{"formula": "thermal ALD of Mo on Mo(110) from Mo(N(CH3)2)4, then NH3", "case": "doses: 10 Pa for 2 s then 100 Pa for 10 s, with 5 s purges", "xc": "a mean-field microkinetic model on r2SCAN+rVV10//rev-vdW-DF2 (worse than guessing on published processes)", "remark": "this model missed its lab check; the model has no sink for the precursor's carbon, so any that stays limits growth; saturation is unsure, as dense layers rebuild the surface; no growth of Mo, with solid C favoured; that may be false, as this functional puts deposition too far uphill; not yet steady", "net growth per cycle (GPC) of Mo at 100 °C [atoms/nm²]": 0.00}